* gas-phase ion-pair formation e⁻ + MgCl(NEt2) → Mg(NEt2)⁺ (rearranged) + Cl⁻ + e⁻: B2GP-PLYP-D3(BJ)//ωB97X-D3(BJ) (remark: not checked against measurements) thermochemical threshold at 0 K 7.93 eV
* dissociative electron capture by gaseous WOCl2 to give WOCl + Cl⁻: r2SCAN-D4//ωB97X-D3(BJ) (remark: not checked against measurements; a ground state's spin is unsure) thermochemical threshold at 0 K 1.16 eV
* the gas-phase dissociative electron attachment e⁻ + TiCl4(OH2) → TiCl4⁻ + H2O: PBE0-D3(BJ)//ωB97X-D3(BJ) (remark: not checked against measurements) thermochemical threshold at 0 K -2.54 eV
* dissociative ionization of gaseous W(C6H6)2 to W(C6H6)⁺ + C6H6 + 2e⁻ by electron impact: ωB97M-V//ωB97X-D3(BJ) (remark: not checked against measurements) thermochemical threshold at 0 K 9.91 eV
* gas-phase dissociative electron attachment e⁻ + GeMe3(OSiMe3) → GeMe2(OSiMe3)⁻ + CH3: B2GP-PLYP-D3(BJ)//ωB97X-D3(BJ) (remark: not checked against measurements) thermochemical threshold at 0 K 1.74 eV
* gas-phase dissociative electron attachment e⁻ + ZnH(NMe2) → Zn(NMe2) + H⁻: ωB97M-V//ωB97X-D3(BJ) (remark: not checked against measurements) thermochemical threshold at 0 K 2.76 eV
* gas-phase ion-pair formation e⁻ + SiMe(NMe2)3 → SiMe(NMe2)2⁺ + NMe2⁻ + e⁻: B2GP-PLYP-D3(BJ)//ωB97X-D3(BJ) (remark: not checked against measurements) thermochemical threshold at 0 K 8.75 eV
* dissociative ionization of gas-phase NiI2 by electron impact to give NiI⁺ + I + 2e⁻: CCSD(T)//ωB97X-D3(BJ) (remark: not checked against measurements; includes a large, rough spin-orbit shift; a ground state's spin is unsure) thermochemical threshold at 0 K 11.04 eV
* the gas-phase dissociative electron attachment e⁻ + Hacnac → CH3NHC(CH)CH3⁻ + CH3CO, parent molecule: 4-methylamino-3-penten-2-one: r2SCAN-D4//ωB97X-D3(BJ) (remark: not checked against measurements) thermochemical threshold at 0 K 3.91 eV
* gas-phase dissociative electron attachment e⁻ + Sn(iPr) → Sn + iPr⁻: r2SCAN-D4//ωB97X-D3(BJ) (remark: not checked against measurements; an atom's spin-orbit lowering may be too small) thermochemical threshold at 0 K 2.10 eV
* the gas-phase dissociative electron attachment e⁻ + CF3CHFCHF2 → CHF2CHF⁻ (as loosely held pieces) + CF3, parent molecule: 1,1,1,2,3,3-hexafluoropropane: B2GP-PLYP-D3(BJ)//ωB97X-D3(BJ) (remark: not checked against measurements) thermochemical threshold at 0 K 2.02 eV
* the gas-phase dissociative ionization e⁻ + GaH2(OiPr) → GaH2 + OiPr⁺ (rearranged) + 2 e⁻: PBE0-D3(BJ)//ωB97X-D3(BJ) (remark: not checked against measurements) thermochemical threshold at 0 K 9.54 eV